Q: What does r2SCAN+D3(BJ) give for LaFCl2 [P63/mmc] (+0.8% biaxial strain in the (0001) plane) (remark: doubtful: two programs disagree under rev-vdW-DF2)?
A: The calculated energy band gap is 4.66 eV.

Q: What does DFT (r2SCAN) give for Ge2STe [R3m, No. 160] (remark: doubtful: it relaxed to a cell whose proportions differ from the given one's by over 8%; without LO-TO splitting)?
A: The highest-frequency Γ mode without LO–TO splitting is 235 cm^-1.

Task: estimate the WC result for Sr2PtZn3Ga4 [P-4m2, No. 115].
Answer: average DOS within approximately ±0.2 eV of the Fermi level 0.443 states/eV per atom

Task: estimate the PBEsol+SOC result for VPd3 [Pm-3m, No. 221] (under biaxial strain of +0.5% in the (001) plane).
Answer: net magnetic moment μ 0.31 μB/atom

Q: What does HISS give for portlandite (CaH2O2)?
A: The calculated direct band gap is 7.124 eV.

Q: What does DFT (PBEsol) give for dicobalt boride (Co2B) [Fddd, No. 70] (FM spin arrangement)?
A: The net magnetic moment μ is 0.64 μB/atom.
In the lab, Co2B (I4/mcm) shows a saturation moment per atom of 0.507 μB (printed per 3d atom).

Q: What does PBEsol+DMFT give for WV3S4Te4 [P-6m2]?
A: The calculated energy band gap is 0.00 eV.

Task: estimate the hybrid DFT (HSE06) result for ScAlBr6 [Fm-3m, No. 225] (using the ScGaBr6 cell parameters).
Answer: mean nearest-neighbour distance 2.532 Å and mean distance d_avg of the 6 nearest atoms from the Al site 2.513 Å